Formula  Symmetry  System  Theory  Remark  Result  measured
LiAuS  Fddd, No. 70  cadmium-on-lithium substitution, substitution level 1/8  HSE06  doubtful: the moment doesn't fit the electron count, so bands are partly filled on this k-mesh  calculated widest band gap in the vicinity of the Fermi level 1.573 eV; calculated highest occupied to lowest unoccupied eigenvalue gap 0.000 eV; total spin magnetic moment of the cell 0.747 Bohr magnetons; largest atomic spin magnetic moment 0.165 Bohr magnetons  -
PbFBr  P4/nmm  sheet, 2 layers  rev-vdW-DF2  -  conduction band minimum below the vacuum level 4.50 eV  -
(100)-oriented C54 TiSi$_{2}$ surface  Fddd, No. 70  slab thickness = 6.0 Å  PW91  -  work function φ 3.98 eV  TiSi2 (Fddd): work function = 3.95 eV
(111)-oriented vacancy-ordered double perovskite Cs$_{2}$SnBr$_{6}$ surface  Fm-3m, No. 225  slab thickness = 6.2 Å  HSE06@PBE  -  conduction band minimum below the vacuum level 4.24 eV  -
PtZnGa8  C222  -  PET-MAD-S 1.6 (machine-learned potential)  -  ΔH$_{f}$ -0.13 eV atom⁻¹  -
In$_{6}$P$_{5}$Sb  P1, No. 1  neutral indium vacancy (site 6 of 6), supercell of 36 atoms  PBEsol  -  mean outward NN displacement Δr around the defect -0.293 Å; maximum host-atom displacement 0.344 Å  -
Mg$_{2}$SnSiAs$_{4}$  C2, No. 5  biaxially strained by -3% in the (110) plane  HSE06@PBE  -  calculated widest band gap in the vicinity of the Fermi level 1.797 eV; calculated highest occupied to lowest unoccupied eigenvalue gap 1.797 eV  -
MgScZr$_{6}$Si$_{8}$  C2, No. 5  -  PET-OMAD-S (machine-learned potential)  -  ΔH$_{f}$ -0.87 eV atom⁻¹  -
BiTeI  P6$_{3}$mc, No. 186  2D sheet, 2 ML  r2SCAN+D3(BJ)  doubtful  conduction band minimum below the vacuum level 3.87 eV  -
Ti$_{2}$Pt$_{2}$GeSi  R3m, No. 160  zirconium-on-titanium substitution (10-fold site), -0.8% equibiaxial strain in (0001) ∥ cubic {111}, replacing 1 in every 8  PBE  -  lattice parameter a 4.168 Å; unit-cell edge length c 20.91 Å; average distance from the impurity site to the 10 nearest atoms 2.854 Å; relative change in volume per atom 0.857 %  -
ThHg2  -  (11-20) film, about 7 Å thick, with Cd for the outermost Hg  PBEsol  -  work function φ 3.98 eV  -
TiSi  -  thin film exposing the (001) face, ≈10 Å thick, Si → Cu substitution at the outermost Si sites  LDA (VWN)  -  net spin moment 0.04 μB/atom  -